Relaxed structures from a DFT study of Cu on In's site at the In core of the 90° Shockley partial in InP (F-43m)

They can include metastable forms and reference structures, such as a clean host or a free molecule. Learned potentials proposed many of the starting structures, and made any amorphous part.

The defect in the dipole's cell (CuIn287P288, charge +3, net moment 1 μB), relaxed in r2SCAN:
576
Lattice="20.4103 -20.5032 0.021 22.9027 20.5032 -0.0398 0 0 16.707" pbc="T T T"
P 11.417 -10.688 0.02
P 18.676 -10.68 0.006
In 21.089 -9.826 0.004
In 28.277 -9.8 0.004
P 21.134 -7.265 0.003
P 28.303 -7.25 0.005
In 8.981 -6.373 0.009
In 16.323 -6.415 0.002
In 23.543 -6.399 0.002
In 30.703 -6.413 0.024
P 30.783 -3.85 0.008
P 37.705 -3.92 -0.003
P 8.926 -3.796 0.003
P 16.455 -3.849 0.002
P 23.683 -3.838 -0.004
In 18.907 -2.999 -0.001
P 19.254 -0.45 0.018
In 21.694 0.438 -0.008
In 14.78 0.655 0.031
P 36.89 2.932 -0.01
P 22.033 2.982 -0.008
In 17.331 3.887 -0.011
In 24.463 3.862 -0.013
In 10.317 4 0.012
P 31.879 6.349 0.036
P 17.405 6.426 0.003
P 24.584 6.417 -0.007
In 34.306 7.23 -0.01
In 12.664 7.301 -0.017
In 19.81 7.271 -0.006
In 27.01 7.261 -0.002
P 12.656 9.83 -0.01
P 19.831 9.822 0.002
P 27.055 9.825 -0.009
In 15.053 10.654 0.034
In 22.23 10.685 -0.012
In 29.477 10.677 0.004
P 22.187 13.245 -0.019
P 29.465 13.25 -0.019
In 17.402 14.038 -0.005
In 24.591 14.092 -0.027
In 19.652 17.496 -0.036
In 8.55 0.48 0.058
In 31.862 3.77 0.109
P 15.013 13.197 0.089
In 33.189 -3.077 0.288
P 33.942 -0.608 0.899
P 36.017 -0.625 1.738
Cu 11.463 0.755 1.906
P 12.699 -3.734 2.002
P 30.038 -0.493 2.003
In 4.769 0.435 2.047
In 25.348 0.446 1.99
In 40.885 0.446 2.029
P 11.418 2.983 2.027
In 6.789 3.9 2.028
In 23.243 17.508 2.041
P 22.898 20.06 2.025
P 17.648 -17.51 2.084
In 20.055 -16.65 2.087
P 19.923 -14.098 2.091
P 27.103 -14.064 2.083
In 15.031 -13.278 2.097
In 22.324 -13.239 2.089
P 15.036 -10.696 2.096
P 22.29 -10.685 2.088
P 29.451 -10.653 2.092
In 31.861 -9.87 2.092
In 10.21 -9.8 2.111
In 17.461 -9.834 2.097
In 24.686 -9.817 2.09
P 17.512 -7.263 2.102
P 24.72 -7.265 2.086
P 31.847 -7.339 2.094
P 10.227 -7.211 2.099
In 19.94 -6.414 2.092
In 27.117 -6.41 2.087
In 12.655 -6.323 2.061
P 20.08 -3.85 2.095
P 27.22 -3.855 2.075
P 5.231 -3.843 2.095
In 36.521 -3.136 2.1
In 7.661 -3.011 2.115
In 15.198 -3.001 2.059
In 22.509 -2.976 2.079
In 29.618 -3.032 2.092
P 7.257 -0.448 2.058
P 15.593 -0.444 2.13
P 22.893 -0.431 2.059
In 18.087 0.428 2.106
P 4.433 2.979 2.069
P 18.432 2.97 2.081
P 25.681 2.989 2.06
In 35.549 3.709 2.077
In 20.854 3.845 2.077
In 28.146 3.817 2.069
In 13.718 3.963 2.108
P 35.51 6.306 2.067
P 20.976 6.4 2.084
P 28.229 6.383 2.079
P 13.828 6.487 2.084
In 30.667 7.22 2.128
In 9.072 7.319 2.061
In 16.237 7.276 2.099
In 23.385 7.27 2.081
P 16.245 9.816 2.115
P 23.426 9.83 2.079
P 30.699 9.803 2.093
In 18.639 10.669 2.093
In 25.84 10.681 2.077
P 18.593 13.22 2.092
P 25.812 13.245 2.066
In 20.98 14.087 2.073
In 28.228 14.092 2.068
P 20.856 16.645 2.053
In 34.23 -6.523 2.224
P 33.032 2.881 2.248
P 34.17 -3.988 2.411
In 32.346 0.415 2.644
P 11.828 -0.307 3.877
P 39.597 -0.435 4.047
In 28.81 0.427 4.035
In 37.105 0.426 3.986
In 11.548 -2.863 4.134
P 3.614 -0.452 4.141
P 26.416 -0.436 4.126
In 1.182 0.432 4.139
P 14.873 2.998 4.149
P 36.864 2.967 4.145
In 24.471 3.848 4.148
In 39.304 3.834 4.125
In 10.377 3.968 4.08
P 24.458 16.646 4.135
In 19.653 17.528 4.129
P 21.256 -17.524 4.175
In 23.642 -16.652 4.175
P 16.283 -14.11 4.179
P 23.517 -14.105 4.179
In 18.702 -13.252 4.177
In 25.9 -13.235 4.175
P 11.419 -10.7 4.192
P 18.679 -10.691 4.178
P 25.858 -10.691 4.178
In 13.832 -9.793 4.177
In 21.091 -9.834 4.177
In 28.247 -9.844 4.179
P 21.137 -7.275 4.174
P 28.247 -7.31 4.178
P 13.859 -7.203 4.164
In 30.661 -6.576 4.188
In 16.303 -6.375 4.182
In 23.543 -6.406 4.173
In 9.016 -6.319 4.189
P 30.639 -4.057 4.165
P 37.716 -3.896 4.201
P 16.4 -3.799 4.184
P 23.676 -3.849 4.165
P 9.037 -3.71 4.183
In 3.957 -3.009 4.173
In 18.873 -2.985 4.173
In 26.081 -2.983 4.16
P 19.228 -0.436 4.202
In 21.698 0.434 4.154
In 14.364 0.482 4.176
In 7.957 0.657 4.173
P 29.342 2.944 4.18
P 22.039 2.979 4.156
P 7.963 3.143 4.171
In 17.287 3.844 4.175
P 31.873 6.34 4.24
P 17.39 6.396 4.184
P 24.592 6.409 4.16
P 10.258 6.495 4.154
In 34.307 7.215 4.162
In 12.652 7.325 4.171
In 19.794 7.254 4.174
In 27.017 7.263 4.163
P 19.825 9.808 4.176
P 27.066 9.832 4.161
P 12.643 9.854 4.177
In 15.057 10.633 4.212
In 22.223 10.676 4.168
In 29.489 10.695 4.173
P 22.182 13.235 4.16
P 29.494 13.279 4.155
In 17.403 14.053 4.186
In 24.584 14.086 4.152
In 31.844 3.762 4.33
P 15.032 13.168 4.264
In 32.925 -3.114 4.49
P 32.244 -0.627 5.127
P 30.162 -0.625 5.946
P 36.138 -0.497 6.133
In 40.848 0.433 6.139
In 11.324 0.638 6.128
P 20.086 -3.85 6.248
In 29.579 -3.118 6.238
In 7.642 -3.013 6.244
P 22.881 -0.434 6.238
In 4.714 0.436 6.249
In 25.306 0.459 6.233
P 4.415 2.982 6.247
P 25.659 2.999 6.246
P 11.44 3.135 6.248
In 20.868 3.842 6.246
In 28.108 3.845 6.239
In 9.067 7.318 6.24
In 23.393 7.265 6.249
In 25.842 10.673 6.25
P 25.807 13.238 6.24
In 20.983 14.098 6.245
In 28.221 14.082 6.238
P 20.851 16.657 6.221
In 23.24 17.518 6.22
P 22.893 20.071 6.178
P 17.622 -17.52 6.257
In 20.037 -16.662 6.261
P 19.912 -14.107 6.268
P 27.094 -14.05 6.277
In 15.075 -13.235 6.269
In 22.314 -13.248 6.269
P 15.054 -10.666 6.261
P 22.281 -10.693 6.268
P 29.451 -10.65 6.269
In 10.213 -9.806 6.281
In 17.478 -9.822 6.263
In 24.676 -9.826 6.265
In 31.857 -9.848 6.292
P 17.524 -7.257 6.253
P 24.706 -7.275 6.265
P 31.848 -7.315 6.3
P 10.227 -7.215 6.278
In 19.949 -6.409 6.259
In 27.104 -6.435 6.268
In 12.659 -6.329 6.264
P 5.218 -3.853 6.259
P 27.183 -3.885 6.261
P 12.713 -3.73 6.265
In 22.512 -2.979 6.251
In 36.517 -3.044 6.273
In 15.209 -2.917 6.292
P 7.17 -0.453 6.273
P 15.49 -0.354 6.336
In 17.996 0.441 6.279
P 18.451 2.973 6.254
In 35.646 3.834 6.276
In 6.761 3.92 6.284
In 13.859 3.94 6.269
P 20.985 6.4 6.257
P 28.217 6.404 6.259
P 35.56 6.394 6.252
P 13.835 6.471 6.251
In 30.653 7.244 6.304
In 16.241 7.28 6.277
P 16.246 9.819 6.3
P 23.43 9.825 6.254
P 30.694 9.819 6.268
In 18.644 10.663 6.265
P 18.602 13.211 6.264
In 34.242 -6.513 6.367
P 33.222 2.938 6.428
P 34.197 -3.972 6.483
In 33.852 0.464 6.815
P 10.537 -0.508 8.209
P 26.604 -0.424 8.248
In 29.103 0.438 8.186
In 37.382 0.402 8.166
P 21.246 -17.526 8.349
P 13.886 -7.236 8.333
In 16.326 -6.404 8.343
P 16.461 -3.84 8.326
P 23.681 -3.835 8.343
In 11.295 -3.004 8.295
In 18.91 -2.987 8.34
In 26.089 -2.953 8.34
P 19.273 -0.443 8.309
P 39.78 -0.449 8.277
In 1.167 0.428 8.326
In 21.702 0.441 8.312
P 36.893 2.932 8.344
P 7.952 3.027 8.343
P 22.043 2.985 8.337
P 29.375 2.976 8.306
In 39.308 3.846 8.323
In 24.468 3.862 8.336
In 10.291 3.987 8.348
P 24.585 6.416 8.344
P 10.258 6.507 8.327
In 34.305 7.229 8.344
In 12.665 7.304 8.343
In 19.835 7.294 8.349
P 12.653 9.832 8.346
P 27.047 9.817 8.345
In 22.241 10.698 8.342
P 29.44 13.228 8.336
P 22.192 13.255 8.336
In 17.404 14.04 8.349
In 24.595 14.1 8.33
P 24.473 16.661 8.31
In 19.656 17.498 8.319
In 23.632 -16.652 8.358
P 16.288 -14.099 8.361
P 23.522 -14.099 8.357
In 18.706 -13.244 8.36
In 25.897 -13.195 8.359
P 11.418 -10.689 8.374
P 18.678 -10.682 8.355
P 25.878 -10.65 8.355
In 13.84 -9.815 8.354
In 21.09 -9.826 8.356
In 28.274 -9.792 8.352
P 21.135 -7.265 8.352
P 28.302 -7.244 8.357
In 8.951 -6.417 8.368
In 23.543 -6.397 8.352
In 30.703 -6.411 8.376
P 37.707 -3.917 8.351
P 8.865 -3.849 8.365
P 30.783 -3.849 8.362
In 3.98 -3 8.357
P 3.626 -0.444 8.369
In 8.196 0.489 8.411
P 15.007 3.114 8.355
In 17.385 3.921 8.354
P 31.878 6.348 8.389
P 17.44 6.457 8.361
In 27.009 7.255 8.35
P 19.844 9.842 8.356
In 15.052 10.657 8.388
In 29.468 10.659 8.358
P 15.014 13.199 8.443
In 14.512 0.61 8.543
In 31.86 3.769 8.462
In 33.19 -3.077 8.641
P 33.942 -0.607 9.253
In 12.045 0.655 9.885
P 36.017 -0.623 10.091
P 12.754 -3.739 10.324
In 25.355 0.449 10.336
P 17.651 -17.51 10.44
In 20.059 -16.651 10.446
P 19.925 -14.098 10.446
P 27.092 -14.052 10.437
In 15.032 -13.279 10.45
In 22.325 -13.239 10.447
P 15.037 -10.697 10.447
P 22.289 -10.684 10.443
P 29.447 -10.64 10.44
In 31.859 -9.864 10.446
In 17.463 -9.835 10.444
In 24.684 -9.815 10.446
P 17.514 -7.264 10.441
P 24.717 -7.261 10.44
P 31.847 -7.333 10.448
In 19.941 -6.411 10.44
In 27.114 -6.405 10.44
In 12.674 -6.334 10.402
P 20.085 -3.847 10.436
P 27.216 -3.85 10.428
In 15.277 -2.959 10.408
In 22.512 -2.97 10.428
In 29.615 -3.03 10.444
P 30.031 -0.49 10.355
P 22.903 -0.426 10.39
In 18.234 0.434 10.448
In 40.9 0.447 10.385
P 4.407 2.976 10.426
P 18.494 2.984 10.439
P 25.685 2.993 10.413
P 11.441 3.09 10.398
In 35.549 3.709 10.43
In 28.148 3.819 10.423
In 6.75 3.913 10.407
In 20.894 3.859 10.436
In 13.804 3.996 10.399
P 35.51 6.306 10.42
P 20.998 6.413 10.438
P 28.231 6.386 10.433
P 13.848 6.515 10.443
In 9.056 7.335 10.404
In 16.258 7.296 10.447
In 23.401 7.281 10.436
P 23.435 9.839 10.433
P 30.702 9.805 10.447
In 18.647 10.68 10.446
In 25.846 10.689 10.432
P 18.598 13.229 10.447
P 25.815 13.252 10.422
In 20.986 14.095 10.428
In 28.23 14.101 10.427
P 20.861 16.652 10.408
In 23.248 17.514 10.401
P 22.92 20.068 10.39
In 10.214 -9.797 10.467
P 10.235 -7.206 10.453
P 5.234 -3.834 10.455
In 36.522 -3.135 10.454
In 7.654 -2.967 10.483
P 15.848 -0.453 10.45
In 4.791 0.437 10.476
In 30.67 7.221 10.483
P 16.253 9.833 10.471
In 34.231 -6.52 10.578
P 7.257 -0.41 10.579
P 33.031 2.881 10.601
P 34.17 -3.985 10.765
In 32.342 0.416 10.996
P 12.199 -0.411 12.26
In 37.105 0.428 12.338
P 39.597 -0.433 12.396
In 28.805 0.429 12.39
P 21.258 -17.522 12.537
In 23.647 -16.653 12.546
P 16.284 -14.108 12.533
P 23.518 -14.105 12.538
In 18.702 -13.249 12.531
In 25.902 -13.235 12.54
P 11.421 -10.699 12.548
P 18.678 -10.688 12.531
P 25.857 -10.689 12.535
In 13.834 -9.794 12.529
In 21.09 -9.831 12.531
In 28.245 -9.839 12.532
P 21.134 -7.27 12.528
P 28.245 -7.306 12.531
P 13.863 -7.205 12.517
In 30.659 -6.573 12.542
In 16.313 -6.395 12.53
In 23.54 -6.401 12.527
In 9.029 -6.292 12.541
P 30.637 -4.054 12.518
P 16.431 -3.825 12.531
P 23.672 -3.843 12.519
P 9.064 -3.677 12.538
In 3.964 -3 12.537
In 18.898 -2.988 12.527
In 26.079 -2.979 12.515
In 11.609 -2.927 12.467
P 26.409 -0.431 12.482
In 1.197 0.436 12.517
In 14.648 0.437 12.495
In 21.776 0.438 12.518
P 29.342 2.946 12.535
P 14.909 2.991 12.471
P 22.064 2.988 12.522
P 36.865 2.969 12.498
P 7.924 3.109 12.505
In 39.305 3.836 12.48
In 17.311 3.852 12.51
In 24.489 3.857 12.508
In 10.281 4.013 12.466
P 17.405 6.403 12.533
P 24.603 6.418 12.518
P 10.258 6.533 12.487
In 34.307 7.216 12.515
In 12.657 7.339 12.522
In 19.806 7.261 12.524
In 27.026 7.272 12.518
P 19.831 9.814 12.529
P 27.074 9.841 12.516
P 12.645 9.865 12.531
In 22.229 10.682 12.522
In 29.497 10.707 12.526
P 22.187 13.24 12.515
P 29.508 13.293 12.508
In 17.405 14.057 12.54
In 24.589 14.092 12.509
P 24.465 16.651 12.493
In 19.654 17.53 12.484
P 37.717 -3.893 12.555
P 19.339 -0.45 12.555
P 3.629 -0.445 12.555
P 31.873 6.341 12.595
In 15.059 10.641 12.566
P 15.034 13.174 12.619
In 8.346 0.609 12.676
In 31.843 3.762 12.685
In 32.923 -3.112 12.843
P 32.24 -0.626 13.48
P 30.159 -0.624 14.3
In 11.079 0.661 14.253
P 36.135 -0.497 14.483
In 40.837 0.435 14.492
In 13.791 3.926 14.528
P 22.876 20.067 14.53
P 17.622 -17.517 14.613
In 20.037 -16.658 14.619
P 19.912 -14.103 14.624
P 27.103 -14.062 14.634
In 15.074 -13.232 14.623
In 22.315 -13.246 14.625
P 15.052 -10.663 14.617
P 22.28 -10.69 14.623
P 29.452 -10.644 14.62
In 10.215 -9.799 14.634
In 17.478 -9.823 14.619
In 24.677 -9.825 14.622
In 31.857 -9.845 14.646
P 17.523 -7.26 14.615
P 24.705 -7.273 14.619
P 10.234 -7.206 14.627
In 19.948 -6.411 14.618
In 27.104 -6.436 14.624
In 12.666 -6.332 14.624
P 20.089 -3.851 14.614
P 27.181 -3.885 14.615
P 5.244 -3.841 14.611
P 12.726 -3.739 14.636
In 29.577 -3.118 14.593
In 7.663 -2.964 14.614
In 15.226 -2.999 14.638
In 22.516 -2.977 14.613
In 36.515 -3.043 14.626
P 22.895 -0.433 14.628
In 4.795 0.441 14.644
In 18.141 0.434 14.62
In 25.318 0.46 14.605
P 4.437 2.982 14.61
P 18.45 2.977 14.609
P 25.665 3.002 14.609
P 11.389 3.148 14.565
In 20.873 3.847 14.604
In 28.112 3.849 14.597
In 35.645 3.835 14.629
In 6.796 3.9 14.634
P 20.986 6.403 14.612
P 28.221 6.408 14.615
P 35.56 6.394 14.605
P 13.83 6.46 14.596
In 9.066 7.325 14.589
In 16.235 7.273 14.617
In 23.396 7.269 14.605
P 23.433 9.829 14.608
P 30.697 9.825 14.622
In 18.641 10.659 14.617
In 25.847 10.68 14.605
P 18.601 13.207 14.618
P 25.819 13.245 14.594
In 20.981 14.095 14.599
In 28.235 14.096 14.592
P 20.849 16.654 14.576
In 23.237 17.516 14.575
P 31.847 -7.312 14.654
In 34.242 -6.511 14.722
P 7.243 -0.422 14.733
P 15.654 -0.443 14.653
In 30.656 7.249 14.66
P 16.245 9.814 14.652
P 34.195 -3.97 14.837
P 33.221 2.938 14.781
In 33.849 0.464 15.168
In 29.107 0.437 16.544
In 37.375 0.402 16.518
P 39.77 -0.451 16.627
P 26.61 -0.427 16.616
P 11.095 -0.287 16.647
P 21.255 -17.52 16.704
In 23.646 -16.652 16.709
P 16.286 -14.097 16.715
P 23.527 -14.098 16.711
In 18.704 -13.242 16.714
In 25.907 -13.201 16.71
P 25.881 -10.655 16.709
In 13.838 -9.811 16.712
P 13.879 -7.232 16.701
In 3.981 -3.008 16.7
In 26.09 -2.955 16.698
In 11.341 -2.851 16.658
P 3.588 -0.459 16.694
In 1.143 0.431 16.673
P 7.999 2.997 16.692
P 29.378 2.975 16.663
P 14.879 3.144 16.691
In 39.304 3.848 16.676
P 10.26 6.519 16.675
P 24.473 16.653 16.661
